DFT results

Calculations on an Al atom (in C4H10AlO; bonded to O and C, and to 2 W of the surface) of the adsorbed product of the step AlMe2(OiPr) → AlMe(OiPr)* + Me* on bare W(110) (coverage 0.88 per nm²) with r2SCAN+rVV10 (remark: the product may have lower forms) yield a bonded Al–O distance of 1.82 Å, a bonded Al–C distance of 1.96 Å, a closest Al–W contact distance to the surface of 2.65 Å, a distance from Al to the farthest surface W atom bonded to it of 2.94 Å and a Δz above the uppermost heavy atom of the adsorbate-free surface of 2.2 Å.